Calculated properties

## Ru(0001), with a full layer of H in fcc hollows, recoil ejection of H from the surface, outermost H atom with 3 H-Ru bonds to the surface, 2.982 eV recoil along the outward surface normal, 1.01 nm² cell, 0 K, single trajectory
r2SCAN molecular dynamics results
greatest force pulling the H back: 2.18 eV/Å
rise of the H at the greatest force: 0.89 Å
angle of its flight from the normal (as the H comes clear): 2 degrees
kinetic energy of its lateral motion (as the H comes clear): 0.00 eV
kinetic energy of the slab (as the H comes clear): 0.02 eV
largest displacement in the slab (as the H comes clear): 0.03 Å